Calculated properties

Q: What does DFT (r2SCAN) give for Hg2OCl [#15]?
A: The computed widest band gap in the vicinity of the Fermi level is 2.079 eV and the computed ε(lowest unoccupied) − ε(highest occupied) is 2.079 eV.